First-principles data

LiVHP$_{2}$O$_{8}$ in Pc, #7 by r2SCAN+U (remark: without scattering by spins) → r2SCAN+U phonon thermal conductivity in the a direction at 300 K from Boltzmann transport theory 5.21 W/m·K, lattice contribution to the thermal conductivity along b at 300 K (Peierls–Boltzmann equation, r2SCAN with a Hubbard U correction) 3.62 W/m·K, κ$_{ph}$ ∥ c (300 K, BTE, r2SCAN with Hubbard U) 4.35 W/m·K, largest principal value of the r2SCAN+U BTE lattice thermal conductivity tensor at 300 K 5.24 W/m·K, average lattice thermal conductivity of the isotopically pure crystal at 300 K (BTE, r2SCAN+U) 4.30 W/m·K
olivine FePO$_{4}$ by r2SCAN+U (remark: without scattering by spins) → r2SCAN+U phonon thermal conductivity in the a direction at 300 K from Boltzmann transport theory 7.62 W/m·K, lattice contribution to the thermal conductivity along b at 300 K (Peierls–Boltzmann equation, r2SCAN with a Hubbard U correction) 7.98 W/m·K, κ$_{ph}$ ∥ c (300 K, BTE, r2SCAN with Hubbard U) 9.38 W/m·K, largest principal value of the r2SCAN+U BTE lattice thermal conductivity tensor at 300 K 9.38 W/m·K, average lattice thermal conductivity of the isotopically pure crystal at 300 K (BTE, r2SCAN+U) 8.36 W/m·K
CuSmLaBaO$_{5}$ in Cmmm, #65 by r2SCAN+U (remark: without scattering by spins) → r2SCAN+U phonon thermal conductivity in the a direction at 300 K from Boltzmann transport theory 2.96 W/m·K, lattice contribution to the thermal conductivity along b at 300 K (Peierls–Boltzmann equation, r2SCAN with a Hubbard U correction) 2.74 W/m·K, κ$_{ph}$ ∥ c (300 K, BTE, r2SCAN with Hubbard U) 3.47 W/m·K, largest principal value of the r2SCAN+U BTE lattice thermal conductivity tensor at 300 K 3.47 W/m·K, average lattice thermal conductivity of the isotopically pure crystal at 300 K (BTE, r2SCAN+U) 3.07 W/m·K
λ-MnO$_{2}$ by r2SCAN+U (remark: without scattering by spins) → r2SCAN+U phonon thermal conductivity in the a direction at 300 K from Boltzmann transport theory 49.58 W/m·K, lattice contribution to the thermal conductivity along b at 300 K (Peierls–Boltzmann equation, r2SCAN with a Hubbard U correction) 49.58 W/m·K, κ$_{ph}$ ∥ c (300 K, BTE, r2SCAN with Hubbard U) 49.58 W/m·K, largest principal value of the r2SCAN+U BTE lattice thermal conductivity tensor at 300 K 49.58 W/m·K, average lattice thermal conductivity of the isotopically pure crystal at 300 K (BTE, r2SCAN+U) 49.64 W/m·K; vs experiment: MnO2 (phase not stated): thermal conductivity = 7.234 W/(m K) (298 K)
cobalt indium oxide Co$_{4}$InO$_{8}$ in F-43m, #216 by r2SCAN+U (remark: without scattering by spins) → r2SCAN+U phonon thermal conductivity in the a direction at 300 K from Boltzmann transport theory 18.23 W/m·K, lattice contribution to the thermal conductivity along b at 300 K (Peierls–Boltzmann equation, r2SCAN with a Hubbard U correction) 17.41 W/m·K, κ$_{ph}$ ∥ c (300 K, BTE, r2SCAN with Hubbard U) 17.84 W/m·K, largest principal value of the r2SCAN+U BTE lattice thermal conductivity tensor at 300 K 18.68 W/m·K, average lattice thermal conductivity of the isotopically pure crystal at 300 K (BTE, r2SCAN+U) 17.99 W/m·K
2H-FeAgO$_{2}$ by r2SCAN+U (remark: without scattering by spins) → r2SCAN+U phonon thermal conductivity in the a direction at 300 K from Boltzmann transport theory 17.87 W/m·K, lattice contribution to the thermal conductivity along b at 300 K (Peierls–Boltzmann equation, r2SCAN with a Hubbard U correction) 17.87 W/m·K, κ$_{ph}$ ∥ c (300 K, BTE, r2SCAN with Hubbard U) 27.24 W/m·K, largest principal value of the r2SCAN+U BTE lattice thermal conductivity tensor at 300 K 27.24 W/m·K, average lattice thermal conductivity of the isotopically pure crystal at 300 K (BTE, r2SCAN+U) 21.19 W/m·K
tin vanadium oxide SnV$_{3}$O$_{8}$ in P1, #1 by r2SCAN+U (remark: without scattering by spins) → r2SCAN+U phonon thermal conductivity in the a direction at 300 K from Boltzmann transport theory 10.71 W/m·K, lattice contribution to the thermal conductivity along b at 300 K (Peierls–Boltzmann equation, r2SCAN with a Hubbard U correction) 11.25 W/m·K, κ$_{ph}$ ∥ c (300 K, BTE, r2SCAN with Hubbard U) 8.47 W/m·K, largest principal value of the r2SCAN+U BTE lattice thermal conductivity tensor at 300 K 11.32 W/m·K, average lattice thermal conductivity of the isotopically pure crystal at 300 K (BTE, r2SCAN+U) 10.25 W/m·K
VB$_{2}$O$_{4}$ in C2/c, #15 by r2SCAN+U (remark: without scattering by spins) → r2SCAN+U phonon thermal conductivity in the a direction at 300 K from Boltzmann transport theory 37.55 W/m·K, lattice contribution to the thermal conductivity along b at 300 K (Peierls–Boltzmann equation, r2SCAN with a Hubbard U correction) 39.77 W/m·K, κ$_{ph}$ ∥ c (300 K, BTE, r2SCAN with Hubbard U) 51.01 W/m·K, largest principal value of the r2SCAN+U BTE lattice thermal conductivity tensor at 300 K 51.10 W/m·K, average lattice thermal conductivity of the isotopically pure crystal at 300 K (BTE, r2SCAN+U) 42.46 W/m·K
orthorhombic Nb$_{2}$CuO$_{6}$ by r2SCAN+U (remark: without scattering by spins) → r2SCAN+U phonon thermal conductivity in the a direction at 300 K from Boltzmann transport theory 3.32 W/m·K, lattice contribution to the thermal conductivity along b at 300 K (Peierls–Boltzmann equation, r2SCAN with a Hubbard U correction) 5.13 W/m·K, κ$_{ph}$ ∥ c (300 K, BTE, r2SCAN with Hubbard U) 4.95 W/m·K, largest principal value of the r2SCAN+U BTE lattice thermal conductivity tensor at 300 K 5.13 W/m·K, average lattice thermal conductivity of the isotopically pure crystal at 300 K (BTE, r2SCAN+U) 4.50 W/m·K
V$_{2}$Si$_{2}$O$_{7}$ in P-1, #2 by r2SCAN+U (remark: without scattering by spins) → r2SCAN+U phonon thermal conductivity in the a direction at 300 K from Boltzmann transport theory 7.44 W/m·K, lattice contribution to the thermal conductivity along b at 300 K (Peierls–Boltzmann equation, r2SCAN with a Hubbard U correction) 7.31 W/m·K, κ$_{ph}$ ∥ c (300 K, BTE, r2SCAN with Hubbard U) 7.45 W/m·K, largest principal value of the r2SCAN+U BTE lattice thermal conductivity tensor at 300 K 7.51 W/m·K, average lattice thermal conductivity of the isotopically pure crystal at 300 K (BTE, r2SCAN+U) 7.41 W/m·K
magnesium vanadium oxide MgV$_{4}$O$_{9}$ in P4/n, #85 by r2SCAN+U (remark: without scattering by spins) → r2SCAN+U phonon thermal conductivity in the a direction at 300 K from Boltzmann transport theory 2.04 W/m·K, lattice contribution to the thermal conductivity along b at 300 K (Peierls–Boltzmann equation, r2SCAN with a Hubbard U correction) 2.04 W/m·K, κ$_{ph}$ ∥ c (300 K, BTE, r2SCAN with Hubbard U) 1.31 W/m·K, largest principal value of the r2SCAN+U BTE lattice thermal conductivity tensor at 300 K 2.04 W/m·K, average lattice thermal conductivity of the isotopically pure crystal at 300 K (BTE, r2SCAN+U) 1.81 W/m·K
potassium titanium oxide K$_{2}$TiO$_{3}$ in Cmcm, #63 by r2SCAN+U → r2SCAN+U phonon thermal conductivity in the a direction at 300 K from Boltzmann transport theory 1.09 W/m·K, lattice contribution to the thermal conductivity along b at 300 K (Peierls–Boltzmann equation, r2SCAN with a Hubbard U correction) 1.35 W/m·K, κ$_{ph}$ ∥ c (300 K, BTE, r2SCAN with Hubbard U) 4.37 W/m·K, largest principal value of the r2SCAN+U BTE lattice thermal conductivity tensor at 300 K 4.37 W/m·K, MFP above which phonons contribute half of κ$_{L}$ at 300 K from the Boltzmann transport equation with r²SCAN+U 2.9 nm, average lattice thermal conductivity of the isotopically pure crystal at 300 K (BTE, r2SCAN+U) 2.28 W/m·K
triclinic SrZnCr(PO4)2 in P-1 by r2SCAN+U (remark: without scattering by spins) → r2SCAN+U phonon thermal conductivity in the a direction at 300 K from Boltzmann transport theory 1.96 W/m·K, lattice contribution to the thermal conductivity along b at 300 K (Peierls–Boltzmann equation, r2SCAN with a Hubbard U correction) 1.90 W/m·K, κ$_{ph}$ ∥ c (300 K, BTE, r2SCAN with Hubbard U) 1.72 W/m·K, largest principal value of the r2SCAN+U BTE lattice thermal conductivity tensor at 300 K 2.23 W/m·K, average lattice thermal conductivity of the isotopically pure crystal at 300 K (BTE, r2SCAN+U) 1.87 W/m·K
double perovskite ZrMgLa$_{2}$O$_{6}$ by r2SCAN+U → r2SCAN+U phonon thermal conductivity in the a direction at 300 K from Boltzmann transport theory 4.08 W/m·K, lattice contribution to the thermal conductivity along b at 300 K (Peierls–Boltzmann equation, r2SCAN with a Hubbard U correction) 3.18 W/m·K, κ$_{ph}$ ∥ c (300 K, BTE, r2SCAN with Hubbard U) 3.78 W/m·K, largest principal value of the r2SCAN+U BTE lattice thermal conductivity tensor at 300 K 4.08 W/m·K, MFP above which phonons contribute half of κ$_{L}$ at 300 K from the Boltzmann transport equation with r²SCAN+U 54.2 nm, average lattice thermal conductivity of the isotopically pure crystal at 300 K (BTE, r2SCAN+U) 3.65 W/m·K
GaCr(BO3)2 in R-3 by r2SCAN+U (remark: without scattering by spins) → r2SCAN+U phonon thermal conductivity in the a direction at 300 K from Boltzmann transport theory 24.68 W/m·K, lattice contribution to the thermal conductivity along b at 300 K (Peierls–Boltzmann equation, r2SCAN with a Hubbard U correction) 24.68 W/m·K, κ$_{ph}$ ∥ c (300 K, BTE, r2SCAN with Hubbard U) 22.14 W/m·K, largest principal value of the r2SCAN+U BTE lattice thermal conductivity tensor at 300 K 24.68 W/m·K, average lattice thermal conductivity of the isotopically pure crystal at 300 K (BTE, r2SCAN+U) 24.32 W/m·K
indium vanadium oxide In$_{2}$V$_{2}$O$_{7}$ in C2/m, #12 by r2SCAN+U (remark: without scattering by spins) → r2SCAN+U phonon thermal conductivity in the a direction at 300 K from Boltzmann transport theory 4.52 W/m·K, lattice contribution to the thermal conductivity along b at 300 K (Peierls–Boltzmann equation, r2SCAN with a Hubbard U correction) 4.34 W/m·K, κ$_{ph}$ ∥ c (300 K, BTE, r2SCAN with Hubbard U) 4.64 W/m·K, largest principal value of the r2SCAN+U BTE lattice thermal conductivity tensor at 300 K 4.71 W/m·K, average lattice thermal conductivity of the isotopically pure crystal at 300 K (BTE, r2SCAN+U) 4.49 W/m·K
lutetium copper oxide LuCuO$_{3}$ in Pnma, #62 by r2SCAN+U → r2SCAN+U phonon thermal conductivity in the a direction at 300 K from Boltzmann transport theory 5.01 W/m·K, lattice contribution to the thermal conductivity along b at 300 K (Peierls–Boltzmann equation, r2SCAN with a Hubbard U correction) 10.16 W/m·K, κ$_{ph}$ ∥ c (300 K, BTE, r2SCAN with Hubbard U) 6.19 W/m·K, largest principal value of the r2SCAN+U BTE lattice thermal conductivity tensor at 300 K 10.16 W/m·K, MFP above which phonons contribute half of κ$_{L}$ at 300 K from the Boltzmann transport equation with r²SCAN+U 31.4 nm, average lattice thermal conductivity of the isotopically pure crystal at 300 K (BTE, r2SCAN+U) 7.17 W/m·K
NbV3O8 in Cm by r2SCAN+U (remark: without scattering by spins) → r2SCAN+U phonon thermal conductivity in the a direction at 300 K from Boltzmann transport theory 5.28 W/m·K, lattice contribution to the thermal conductivity along b at 300 K (Peierls–Boltzmann equation, r2SCAN with a Hubbard U correction) 8.60 W/m·K, κ$_{ph}$ ∥ c (300 K, BTE, r2SCAN with Hubbard U) 5.46 W/m·K, largest principal value of the r2SCAN+U BTE lattice thermal conductivity tensor at 300 K 8.60 W/m·K, average lattice thermal conductivity of the isotopically pure crystal at 300 K (BTE, r2SCAN+U) 6.48 W/m·K
GdYV2O8 in I-4m2 by r2SCAN+U (remark: without scattering by spins) → r2SCAN+U phonon thermal conductivity in the a direction at 300 K from Boltzmann transport theory 7.28 W/m·K, lattice contribution to the thermal conductivity along b at 300 K (Peierls–Boltzmann equation, r2SCAN with a Hubbard U correction) 7.28 W/m·K, κ$_{ph}$ ∥ c (300 K, BTE, r2SCAN with Hubbard U) 8.76 W/m·K, largest principal value of the r2SCAN+U BTE lattice thermal conductivity tensor at 300 K 8.76 W/m·K, average lattice thermal conductivity of the isotopically pure crystal at 300 K (BTE, r2SCAN+U) 7.80 W/m·K
copper tantalum oxide Cu$_{11}$Ta$_{6}$O$_{26}$ in P-1, #2 by r2SCAN+U (remark: without scattering by spins) → r2SCAN+U phonon thermal conductivity in the a direction at 300 K from Boltzmann transport theory 2.73 W/m·K, lattice contribution to the thermal conductivity along b at 300 K (Peierls–Boltzmann equation, r2SCAN with a Hubbard U correction) 2.21 W/m·K, κ$_{ph}$ ∥ c (300 K, BTE, r2SCAN with Hubbard U) 2.96 W/m·K, largest principal value of the r2SCAN+U BTE lattice thermal conductivity tensor at 300 K 3.00 W/m·K, average lattice thermal conductivity of the isotopically pure crystal at 300 K (BTE, r2SCAN+U) 2.61 W/m·K
Bi3FeO7 in P21 by r2SCAN+U (remark: without scattering by spins) → r2SCAN+U phonon thermal conductivity in the a direction at 300 K from Boltzmann transport theory 1.93 W/m·K, lattice contribution to the thermal conductivity along b at 300 K (Peierls–Boltzmann equation, r2SCAN with a Hubbard U correction) 2.17 W/m·K, κ$_{ph}$ ∥ c (300 K, BTE, r2SCAN with Hubbard U) 1.60 W/m·K, largest principal value of the r2SCAN+U BTE lattice thermal conductivity tensor at 300 K 2.17 W/m·K, average lattice thermal conductivity of the isotopically pure crystal at 300 K (BTE, r2SCAN+U) 1.90 W/m·K
BaGa2O(PO4)2 in C2 by r2SCAN+U → r2SCAN+U phonon thermal conductivity in the a direction at 300 K from Boltzmann transport theory 3.35 W/m·K, lattice contribution to the thermal conductivity along b at 300 K (Peierls–Boltzmann equation, r2SCAN with a Hubbard U correction) 2.15 W/m·K, κ$_{ph}$ ∥ c (300 K, BTE, r2SCAN with Hubbard U) 0.97 W/m·K, largest principal value of the r2SCAN+U BTE lattice thermal conductivity tensor at 300 K 3.36 W/m·K, MFP above which phonons contribute half of κ$_{L}$ at 300 K from the Boltzmann transport equation with r²SCAN+U 9.7 nm, average lattice thermal conductivity of the isotopically pure crystal at 300 K (BTE, r2SCAN+U) 2.15 W/m·K
VSbO$_{5}$ in C2/c, #15 by r2SCAN+U → r2SCAN+U phonon thermal conductivity in the a direction at 300 K from Boltzmann transport theory 3.89 W/m·K, lattice contribution to the thermal conductivity along b at 300 K (Peierls–Boltzmann equation, r2SCAN with a Hubbard U correction) 3.16 W/m·K, κ$_{ph}$ ∥ c (300 K, BTE, r2SCAN with Hubbard U) 5.38 W/m·K, largest principal value of the r2SCAN+U BTE lattice thermal conductivity tensor at 300 K 5.78 W/m·K, MFP above which phonons contribute half of κ$_{L}$ at 300 K from the Boltzmann transport equation with r²SCAN+U 11.4 nm, average lattice thermal conductivity of the isotopically pure crystal at 300 K (BTE, r2SCAN+U) 4.28 W/m·K
lithium vanadium fluoride LiVF$_{3}$ in R3c, #161 by r2SCAN+U (remark: without scattering by spins) → r2SCAN+U phonon thermal conductivity in the a direction at 300 K from Boltzmann transport theory 3.40 W/m·K, lattice contribution to the thermal conductivity along b at 300 K (Peierls–Boltzmann equation, r2SCAN with a Hubbard U correction) 3.40 W/m·K, κ$_{ph}$ ∥ c (300 K, BTE, r2SCAN with Hubbard U) 3.74 W/m·K, largest principal value of the r2SCAN+U BTE lattice thermal conductivity tensor at 300 K 3.74 W/m·K, average lattice thermal conductivity of the isotopically pure crystal at 300 K (BTE, r2SCAN+U) 3.52 W/m·K
CaNb4VO12 in P1 by r2SCAN+U (remark: without scattering by spins) → r2SCAN+U phonon thermal conductivity in the a direction at 300 K from Boltzmann transport theory 4.06 W/m·K, lattice contribution to the thermal conductivity along b at 300 K (Peierls–Boltzmann equation, r2SCAN with a Hubbard U correction) 3.70 W/m·K, κ$_{ph}$ ∥ c (300 K, BTE, r2SCAN with Hubbard U) 2.78 W/m·K, largest principal value of the r2SCAN+U BTE lattice thermal conductivity tensor at 300 K 4.17 W/m·K, average lattice thermal conductivity of the isotopically pure crystal at 300 K (BTE, r2SCAN+U) 3.51 W/m·K
zinc blende CoO in F-43m, #216 by r2SCAN+U (remark: without scattering by spins) → r2SCAN+U phonon thermal conductivity in the a direction at 300 K from Boltzmann transport theory 73.71 W/m·K, lattice contribution to the thermal conductivity along b at 300 K (Peierls–Boltzmann equation, r2SCAN with a Hubbard U correction) 73.71 W/m·K, κ$_{ph}$ ∥ c (300 K, BTE, r2SCAN with Hubbard U) 73.71 W/m·K, largest principal value of the r2SCAN+U BTE lattice thermal conductivity tensor at 300 K 73.71 W/m·K, average lattice thermal conductivity of the isotopically pure crystal at 300 K (BTE, r2SCAN+U) 73.76 W/m·K
CuNiV4O12 in C2 by r2SCAN+U (remark: without scattering by spins) → r2SCAN+U phonon thermal conductivity in the a direction at 300 K from Boltzmann transport theory 2.04 W/m·K, lattice contribution to the thermal conductivity along b at 300 K (Peierls–Boltzmann equation, r2SCAN with a Hubbard U correction) 2.09 W/m·K, κ$_{ph}$ ∥ c (300 K, BTE, r2SCAN with Hubbard U) 2.74 W/m·K, largest principal value of the r2SCAN+U BTE lattice thermal conductivity tensor at 300 K 2.80 W/m·K, average lattice thermal conductivity of the isotopically pure crystal at 300 K (BTE, r2SCAN+U) 2.20 W/m·K
alpha-Cu3V2O8 in P-1 by r2SCAN+U (remark: without scattering by spins) → r2SCAN+U phonon thermal conductivity in the a direction at 300 K from Boltzmann transport theory 3.29 W/m·K, lattice contribution to the thermal conductivity along b at 300 K (Peierls–Boltzmann equation, r2SCAN with a Hubbard U correction) 2.19 W/m·K, κ$_{ph}$ ∥ c (300 K, BTE, r2SCAN with Hubbard U) 3.36 W/m·K, largest principal value of the r2SCAN+U BTE lattice thermal conductivity tensor at 300 K 4.20 W/m·K, average lattice thermal conductivity of the isotopically pure crystal at 300 K (BTE, r2SCAN+U) 2.92 W/m·K
copper nickel manganese oxide CuNiMnO$_{4}$ in Imma, #74 by r2SCAN+U (remark: without scattering by electrons or spins) → r2SCAN+U phonon thermal conductivity in the a direction at 300 K from Boltzmann transport theory 5.11 W/m·K, lattice contribution to the thermal conductivity along b at 300 K (Peierls–Boltzmann equation, r2SCAN with a Hubbard U correction) 9.48 W/m·K, κ$_{ph}$ ∥ c (300 K, BTE, r2SCAN with Hubbard U) 6.26 W/m·K, largest principal value of the r2SCAN+U BTE lattice thermal conductivity tensor at 300 K 9.48 W/m·K, average lattice thermal conductivity of the isotopically pure crystal at 300 K (BTE, r2SCAN+U) 6.99 W/m·K
GeVO$_{5}$P in P-1, #2 by r2SCAN+U (remark: without scattering by spins) → r2SCAN+U phonon thermal conductivity in the a direction at 300 K from Boltzmann transport theory 3.25 W/m·K, lattice contribution to the thermal conductivity along b at 300 K (Peierls–Boltzmann equation, r2SCAN with a Hubbard U correction) 4.35 W/m·K, κ$_{ph}$ ∥ c (300 K, BTE, r2SCAN with Hubbard U) 3.63 W/m·K, largest principal value of the r2SCAN+U BTE lattice thermal conductivity tensor at 300 K 4.75 W/m·K, average lattice thermal conductivity of the isotopically pure crystal at 300 K (BTE, r2SCAN+U) 3.89 W/m·K
clinopyroxene CoSrGe$_{2}$O$_{6}$ by r2SCAN+U (remark: without scattering by spins) → r2SCAN+U phonon thermal conductivity in the a direction at 300 K from Boltzmann transport theory 5.08 W/m·K, lattice contribution to the thermal conductivity along b at 300 K (Peierls–Boltzmann equation, r2SCAN with a Hubbard U correction) 4.17 W/m·K, κ$_{ph}$ ∥ c (300 K, BTE, r2SCAN with Hubbard U) 5.33 W/m·K, largest principal value of the r2SCAN+U BTE lattice thermal conductivity tensor at 300 K 5.67 W/m·K, average lattice thermal conductivity of the isotopically pure crystal at 300 K (BTE, r2SCAN+U) 4.94 W/m·K
silver cobalt fluoride AgCoF$_{6}$ in P-1, #2 by r2SCAN+U (remark: without scattering by spins) → r2SCAN+U phonon thermal conductivity in the a direction at 300 K from Boltzmann transport theory 4.24 W/m·K, lattice contribution to the thermal conductivity along b at 300 K (Peierls–Boltzmann equation, r2SCAN with a Hubbard U correction) 2.86 W/m·K, κ$_{ph}$ ∥ c (300 K, BTE, r2SCAN with Hubbard U) 5.62 W/m·K, largest principal value of the r2SCAN+U BTE lattice thermal conductivity tensor at 300 K 5.66 W/m·K, average lattice thermal conductivity of the isotopically pure crystal at 300 K (BTE, r2SCAN+U) 3.86 W/m·K